Simulation summary

rock-salt InAs (Fm-3m), Pb substituting for In, 1 in 16
functional: MACE-MPA-0 (machine-learned potential)
substitution energy E_sub: 0.23 eV

K₂NaZnF₆ (I4/m), Cd incorporated on the Zn sublattice, 1 in 4
functional: PBEsol
density of states within about 0.4 eV of the Fermi energy: 0.595 states/eV per atom